Calculated properties

With PET-OMat-S (machine-learned potential), we obtain for monoclinic Al3Ga3In2N8 (#6) (Pm order with 43% unlike pairs) a total energy with respect to the Pm configuration with 60% unlike-atom pairs of 3.206 meV atom⁻¹.